First-principles data

Within DFT-r2SCAN, a (101) slab of Ti₃Ir₂Pd in P4/mmm (11.1 Å thick film) is found to have a mean nearest-neighbor separation of 2.590 Å, a slab thickness between the outermost nuclei of 9.887 Å and a minimum interatomic distance of 2.489 Å. Within DFT-r2SCAN, a (100) slab of Sc₃Pd₂ in P4/mbm (3.6 Å thick film) is found to have a mean nearest-neighbor separation of 2.608 Å, a slab thickness between the outermost nuclei of 2.349 Å and a minimum interatomic distance of 2.577 Å. Within DFT-r2SCAN, a (010) slab of GaAl₃N₂P₂ in Cm (6.9 Å thick film) is found to have a mean nearest-neighbor separation of 1.966 Å, a slab thickness between the outermost nuclei of 6.335 Å and a minimum interatomic distance of 1.800 Å. Within DFT-r2SCAN, the (100) surface of SrMgAgSn2 in I-4m2 (9.2 Å film) is found to have a mean nearest-neighbor separation of 2.921 Å, a slab thickness between the outermost nuclei of 7.460 Å and a minimum interatomic distance of 2.760 Å. Within DFT-r2SCAN, the (110) surface of Ir3Pt in P4/mmm (7.7 Å film) is found to have a mean nearest-neighbor separation of 2.646 Å, a slab thickness between the outermost nuclei of 5.760 Å and a minimum interatomic distance of 2.614 Å. Within DFT-r2SCAN, the (001) surface of IrAsTe in P21/c (12.4 Å film) is found to have a mean nearest-neighbor separation of 2.479 Å, a slab thickness between the outermost nuclei of 10.54 Å and a minimum interatomic distance of 2.361 Å. The (11-20) surface of LaPdCuGa in R3m (6.5 Å film) was studied in DFT-r2SCAN, where its mean nearest-neighbor separation equals 2.608 Å, its slab thickness between the outermost nuclei equals 4.414 Å and its minimum interatomic distance equals 2.453 Å. A (100) slab of Sc₂S₂Se in Immm (3.7 Å thick film) was studied in DFT-HSE06, where its mean nearest-neighbor separation equals 2.401 Å, its slab thickness between the outermost nuclei equals 2.727 Å and its minimum interatomic distance equals 2.387 Å. Within DFT-PBEsol, a (101̄1) slab of hexagonal iron germanide in P6/mmm (10.6 Å thick film) is found to have a mean nearest-neighbor separation of 2.375 Å, a slab thickness between the outermost nuclei of 10.72 Å and a minimum interatomic distance of 2.317 Å. A (110) slab of CsNa₂Bi in Fm3̄m (8.6 Å thick film) was studied in DFT-r2SCAN, where its mean nearest-neighbor separation equals 3.405 Å, its slab thickness between the outermost nuclei equals 6.632 Å and its minimum interatomic distance equals 3.195 Å. Within DFT-r2SCAN, a (001) slab of In (indium) in P4₁32 (6.0 Å thick film) is found to have a mean nearest-neighbor separation of 2.980 Å, a slab thickness between the outermost nuclei of 4.503 Å and a minimum interatomic distance of 2.909 Å. A (110) film of MoRu2Al (about 8 Å thick, with Co for the outermost Ru) was studied in DFT-PBEsol, where its mean nearest-neighbor separation equals 2.492 Å, its separation of the outermost nuclei along the surface normal equals 6.497 Å and its substituent–host NN distance in the slab equals 2.436 Å. Within DFT-PBEsol, a (100) slab of Ca₂CuFeO₃Se in P4/nmm (7.6 Å thick film) is found to have a mean nearest-neighbor separation of 2.107 Å, a slab thickness between the outermost nuclei of 6.477 Å and a minimum interatomic distance of 1.843 Å. Within DFT-PBEsol, a slab model of the (0001) surface of Mg₃YCu₃ (ca. 9 Å thick, in the ordered crystal's own setting, outermost Mg sites occupied by Cd) is found to have a mean nearest-neighbor separation of 2.609 Å, a separation of the outermost nuclei along the surface normal of 6.835 Å and a substituent–host NN distance in the slab of 2.741 Å. Within DFT-PBEsol, a (11-20) film of HfAgZn (about 9 Å thick, with Mg for the outermost Ag) is found to have a mean nearest-neighbor separation of 2.719 Å, a separation of the outermost nuclei along the surface normal of 7.684 Å and a substituent–host NN distance in the slab of 2.716 Å. A (100) slab of W₂Mo in I4/mmm (11.0 Å thick film) was studied in DFT-r2SCAN, where its mean nearest-neighbor separation equals 2.672 Å, its slab thickness between the outermost nuclei equals 9.216 Å and its minimum interatomic distance equals 2.624 Å.